At the TASK level, interstitial H near the interface of amorphous Al2O3 on β-Ga2O3(-201) (0.0 Å into the β-Ga2O3 from interface 2, bonded to 1 O at charge +1, bonded to 1 Ga at charge -1) (remark: one site in one model; one charge is only metastable; the H stays a proton, with its electrons on the stack's own atoms; the same calculation in HSE06 missed its lab check) shows a (+1/0) defect level above E_V of β-Ga2O3 of 4.79 eV.